DFT results

intermetallic ScNiAl₂ (space group Cmcm)
functional: r²SCAN
density: 4.15 g/cm³
energy above competing phases: -51 meV/atom
cohesive energy: 4.65 eV/atom
states at Fermi level: 0.40 per eV per atom

Al₇Cu₄O₁₆Sb (space group P2/m)
functional: PBE0
density: 4.95 g/cm³
energy above competing phases: 88 meV/atom